## rutile GeO2 (001) surface (space group P42/mnm), 4.4 Å film
PBE+D3(BJ) results
ionisation energy: 6.94 eV

## Hf2ZrSe6 (space group P-31m), sheet, 1 layer
PBE+D3(BJ) results
ionisation energy: 5.49 eV